| Crystal | Symmetry | Theory | Result |
|---|---|---|---|
| Ag₄HfF₁₀ | I4/m | r²SCAN | field gradient Vzz (Ag) -10.9 ×10²¹ V/m²; field gradient's asymmetry (Ag) 0.38; field gradient Vzz (Hf) -1.22 ×10²¹ V/m²; field gradient's asymmetry (Hf) 0.00; quadrupole coupling size (Hf) 99.8 MHz; highest NQR line (Hf) 21.4 MHz |
| BiPaSi2O8 | I-4m2 | r²SCAN | field gradient Vzz (Bi) -0.99 ×10²¹ V/m²; field gradient's asymmetry (Bi) 0.00; quadrupole coupling size (Bi) 10.1 MHz; highest NQR line (Bi) 1.68 MHz; field gradient Vzz (Pa) -21.7 ×10²¹ V/m²; field gradient's asymmetry (Pa) 0.00 |
| K₃NpO₂F₅ | I4₁/amd | r2SCAN+U | field gradient Vzz (O) 3.31 ×10²¹ V/m²; field gradient's asymmetry (O) 0.18; quadrupole coupling size (O) 2.05 MHz; highest NQR line (O) 0.612 MHz |
| YZrP₂ | R3̄m | r²SCAN | field gradient Vzz (Y) 0.58 ×10²¹ V/m²; field gradient's asymmetry (Y) 0.00; field gradient Vzz (Zr) -1.48 ×10²¹ V/m²; field gradient's asymmetry (Zr) 0.00; quadrupole coupling size (Zr) 6.30 MHz; highest NQR line (Zr) 1.89 MHz |
| Rb₂U₂HfSe₆ | C2/m | r2SCAN+rVV10 | field gradient Vzz (Rb) -4.60 ×10²¹ V/m²; field gradient's asymmetry (Rb) 0.21; quadrupole coupling size (Rb) 14.9 MHz; highest NQR line (Rb) 7.48 MHz; field gradient Vzz (Hf) -2.52 ×10²¹ V/m²; field gradient's asymmetry (Hf) 0.86 |
| CaAuCd | Pnma | r²SCAN | field gradient Vzz (Ca) 1.28 ×10²¹ V/m²; field gradient's asymmetry (Ca) 0.24; quadrupole coupling size (Ca) 1.26 MHz; highest NQR line (Ca) 0.269 MHz; field gradient Vzz (Cd) -5.86 ×10²¹ V/m²; field gradient's asymmetry (Cd) 0.05 |
| Sr₂CaAg | Cmcm | r²SCAN | field gradient Vzz (Sr) 1.13 ×10²¹ V/m²; field gradient's asymmetry (Sr) 0.15; quadrupole coupling size (Sr) 8.32 MHz; highest NQR line (Sr) 1.38 MHz; field gradient Vzz (Ca) 1.34 ×10²¹ V/m²; field gradient's asymmetry (Ca) 0.36 |
| ZrRhIr | P6₃/mmc | r²SCAN | field gradient Vzz (Zr) 3.11 ×10²¹ V/m²; field gradient's asymmetry (Zr) 0.00; quadrupole coupling size (Zr) 13.2 MHz; highest NQR line (Zr) 3.97 MHz; field gradient Vzz (Rh) 12.3 ×10²¹ V/m²; field gradient's asymmetry (Rh) 0.00 |
| trifluoroarsine (AsF₃) | Pna2₁ | r2SCAN+rVV10 | field gradient Vzz (As) -27.5 ×10²¹ V/m²; field gradient's asymmetry (As) 0.05; quadrupole coupling size (As) 206 MHz; highest NQR line (As) 103 MHz |
| NiTi3Sb2(PO4)6 | R3 | r2SCAN+U | field gradient Vzz (Ni) 0.84 ×10²¹ V/m²; field gradient's asymmetry (Ni) 0.00; quadrupole coupling size (Ni) 3.28 MHz; highest NQR line (Ni) 1.64 MHz |
| La₂RhSe | R3̄m | r2SCAN+rVV10 | field gradient Vzz (La) -3.76 ×10²¹ V/m²; field gradient's asymmetry (La) 0.00; quadrupole coupling size (La) 18.7 MHz; highest NQR line (La) 4.02 MHz; field gradient Vzz (Rh) -4.07 ×10²¹ V/m²; field gradient's asymmetry (Rh) 0.00 |
| Rb₄BiPu₃Se₈ | R3̄m | r2SCAN+rVV10 | field gradient Vzz (Bi) -9.03 ×10²¹ V/m²; field gradient's asymmetry (Bi) 0.00; quadrupole coupling size (Bi) 92.1 MHz; highest NQR line (Bi) 15.3 MHz |
| CoGaSe₃ | Pnma | r²SCAN | field gradient Vzz (Co) 2.03 ×10²¹ V/m²; field gradient's asymmetry (Co) 0.67; quadrupole coupling size (Co) 20.7 MHz; highest NQR line (Co) 4.22 MHz; field gradient Vzz (Ga) 0.61 ×10²¹ V/m²; field gradient's asymmetry (Ga) 1 |
| LaCuAlGe2 | I-4m2 | r²SCAN | field gradient Vzz (Ge) 10.0 ×10²¹ V/m²; field gradient's asymmetry (Ge) 0.12; quadrupole coupling size (Ge) 47.5 MHz; highest NQR line (Ge) 7.90 MHz |
| Cs₂PoBr₄Cl₂ | I4/mmm | r2SCAN+rVV10 | field gradient Vzz (Cs) -0.65 ×10²¹ V/m²; field gradient's asymmetry (Cs) 0.00; quadrupole coupling size (Cs) 0.054 MHz; highest NQR line (Cs) 0.012 MHz; field gradient Vzz (Po) 18.9 ×10²¹ V/m²; field gradient's asymmetry (Po) 0.00 |
| matlockite (lead chloride fluoride) | - | r²SCAN | field gradient Vzz (F) 0.26 ×10²¹ V/m²; field gradient's asymmetry (F) 0.00 |
| MgRhSi | P4/nmm | r²SCAN | field gradient Vzz (Si) -1.91 ×10²¹ V/m²; field gradient's asymmetry (Si) 0.00 |
| Pd₈AsTe₂ | C2/m | r²SCAN | field gradient Vzz (As) 4.71 ×10²¹ V/m²; field gradient's asymmetry (As) 0.79; quadrupole coupling size (As) 35.4 MHz; highest NQR line (As) 19.4 MHz; field gradient Vzz (Te) -5.95 ×10²¹ V/m²; field gradient's asymmetry (Te) 0.84 |
| RbTlSnCl₆ | P3̄1c | r2SCAN+rVV10 | field gradient Vzz (Sn) 0.36 ×10²¹ V/m²; field gradient's asymmetry (Sn) 0.00; field gradient Vzz (Cl) 17.7 ×10²¹ V/m²; field gradient's asymmetry (Cl) 0.14; quadrupole coupling size (Cl) 34.9 MHz; highest NQR line (Cl) 17.5 MHz |
| YMg₂Au₄Ga | R3̄m | r²SCAN | field gradient Vzz (Y) -1.02 ×10²¹ V/m²; field gradient's asymmetry (Y) 0.00; field gradient Vzz (Mg) 1.30 ×10²¹ V/m²; field gradient's asymmetry (Mg) 0.00; quadrupole coupling size (Mg) 6.26 MHz; highest NQR line (Mg) 1.88 MHz |
| C₁₆H₁₄CuIN₂S₃ | P1̄ | r2SCAN+rVV10 | field gradient Vzz (Cu) -7.93 ×10²¹ V/m²; field gradient's asymmetry (Cu) 0.74; quadrupole coupling size (Cu) 42.2 MHz; highest NQR line (Cu) 22.9 MHz; field gradient Vzz (I) 26.6 ×10²¹ V/m²; field gradient's asymmetry (I) 0.47 |
| LaAl₂Ge₂ | I4/mmm | r²SCAN | field gradient Vzz (La) 2.86 ×10²¹ V/m²; field gradient's asymmetry (La) 0.00; quadrupole coupling size (La) 14.3 MHz; highest NQR line (La) 3.05 MHz; field gradient Vzz (Al) -0.01 ×10²¹ V/m²; field gradient Vzz (Ge) 5.33 ×10²¹ V/m² |
| Y₂TiFeSi₂ | P4̄m2 | r²SCAN | field gradient Vzz (Fe) 2.05 ×10²¹ V/m²; field gradient's asymmetry (Fe) 0.09; field gradient Vzz (Si) -2.08 ×10²¹ V/m²; field gradient's asymmetry (Si) 0.36 |
| K₂NaScBi₂ | Ibam | r2SCAN+rVV10 | field gradient Vzz (K) -0.41 ×10²¹ V/m²; field gradient's asymmetry (K) 0.84; quadrupole coupling size (K) 0.596 MHz; highest NQR line (K) 0.331 MHz; field gradient Vzz (Na) -0.74 ×10²¹ V/m²; field gradient's asymmetry (Na) 0.67 |
| SrCa₂YPd | P4/mmm | r²SCAN | field gradient Vzz (Sr) 1.70 ×10²¹ V/m²; field gradient's asymmetry (Sr) 0.00; quadrupole coupling size (Sr) 12.5 MHz; highest NQR line (Sr) 2.08 MHz; field gradient Vzz (Ca) -4.79 ×10²¹ V/m²; field gradient's asymmetry (Ca) 0.09 |
| CuAsBr | R3̄m | r2SCAN+rVV10 | field gradient Vzz (Cu) 2.83 ×10²¹ V/m²; field gradient's asymmetry (Cu) 0.00; quadrupole coupling size (Cu) 15.1 MHz; highest NQR line (Cu) 7.53 MHz; field gradient Vzz (As) -16.2 ×10²¹ V/m²; field gradient's asymmetry (As) 0.00 |
| FrRuF₆ | R3̄m | r²SCAN | field gradient Vzz (F) 13.8 ×10²¹ V/m²; field gradient's asymmetry (F) 0.06 |
| NaIn2VF6 | R-3m | r2SCAN+U | field gradient Vzz (F) 4.93 ×10²¹ V/m²; field gradient's asymmetry (F) 0.38 |
| YVFe2 | P4/mmm | r²SCAN | field gradient Vzz (Fe) -0.78 ×10²¹ V/m²; field gradient's asymmetry (Fe) 0.00 |
| C3H5ClN2O | P21/c | r2SCAN+rVV10 | field gradient Vzz (O) 25.9 ×10²¹ V/m²; field gradient's asymmetry (O) 0.70; quadrupole coupling size (O) 16.1 MHz; highest NQR line (O) 4.46 MHz; field gradient Vzz (Cl) 5.13 ×10²¹ V/m²; field gradient's asymmetry (Cl) 0.31 |
| TlCeS₂ | R3̄m | r2SCAN+rVV10 | field gradient Vzz (Tl) -5.71 ×10²¹ V/m²; field gradient's asymmetry (Tl) 0.00; field gradient Vzz (S) 1.25 ×10²¹ V/m²; field gradient's asymmetry (S) 0.00; quadrupole coupling size (S) 2.09 MHz; highest NQR line (S) 1.05 MHz |
| Ni₆Ge₂As | P6̄2m | r²SCAN | field gradient Vzz (Ge) 8.54 ×10²¹ V/m²; field gradient's asymmetry (Ge) 0.00; quadrupole coupling size (Ge) 40.5 MHz; highest NQR line (Ge) 6.75 MHz; field gradient Vzz (As) -3.09 ×10²¹ V/m²; field gradient's asymmetry (As) 0.00 |